{"formula": "ZrCp2Cl2 adsorbed on Si-terminated ZrSi2(021) (axes c < a < b)", "xc": "rev-vdW-DF2", "nearest-neighbour Zr_ads–Si_surf distance [Å]": 3.06, "nearest-neighbour Cl_ads–Zr_surf distance [Å]": 2.71, "longest intra-adsorbate Zr-C bond length [Å]": 2.59, "d_max(C-C) within the adsorbate [Å]": 1.43, "longest intra-adsorbate Zr-Cl bond length [Å]": 2.60}